lead cadmium bromide Pb2CdBr6 in P3m1, no. 156
functional: rev-vdW-DF2
energy of formation: -1.11 eV per atom

CrMo2CN2 in Imm2, no. 44
functional: MACE-MPA-0 (machine-learned potential)
energy of formation: -0.21 eV per atom

Ga3P2As in C2221, no. 20
functional: DFT (PBE)
energy of formation: -0.39 eV per atom

GeWO5 in I4mm, no. 107
functional: r2SCAN meta-GGA
energy of formation: -1.86 eV per atom

TiPb2O6 in C222
functional: DFT (PBEsol)
energy of formation: -1.34 eV per atom

Pb3Zn3STe5 in P3m1, no. 156
functional: PBEsol+D3(BJ)
energy of formation: -0.12 eV per atom

cadmium mercury bromide CdHgBr4 in P-4m2, no. 115
functional: DFT-LDA
energy of formation: -0.92 eV per atom

Pt3S4Se2 in P-3m1
functional: PBE+D3(BJ)
energy of formation: -0.42 eV per atom

V3S2 in R32
functional: TPSS
energy of formation: -0.45 eV per atom

SnReS3Se in P3m1, no. 156
functional: MACE-MPA-0 (machine-learned potential)
remark: doubtful: it includes the strain energy of another functional's geometry
energy of formation: -0.09 eV per atom

Sc5Al3N8 in P2/m, Pm order with 46% unlike pairs
functional: optB88-vdW
remark: doubtful: it includes the strain energy of another functional's geometry
energy of formation: -1.86 eV per atom

silver manganese arsenide Ag7MnAs4 in P-42m, no. 111
functional: MACE-MPA-0 (machine-learned potential)
energy of formation: 0.11 eV per atom